PBEsol+DMFT run on Ru4RhNi3 (Imm2, No. 44) finished: calculated energy gap = 0.00 eV